Calculated properties

compound	space group	method	result
tetragonal TaRu3Ga2	P4/mmm, #123	PET-MAD-S 1.6 (machine-learned potential)	Hill shear modulus 100.3 GPa; E_Hill 256.3 GPa; elastic stiffness coefficient c11 359.9 GPa; elastic stiffness coefficient c12 126.2 GPa; elastic stiffness coefficient c13 100.3 GPa; elastic stiffness coefficient c33 355.8 GPa
monoclinic TaW2VP4	C2, #5	SevenNet-0 (machine-learned potential)	Hill shear modulus 67.39 GPa; E_Hill 181.4 GPa; polycrystalline Poisson's ratio ν (Hill average) 0.346; vL (polycrystal) 5.275 km s⁻¹; S-wave velocity of the polycrystalline material 2.560 km s⁻¹; Debye characteristic temperature from elastic data 350.4 K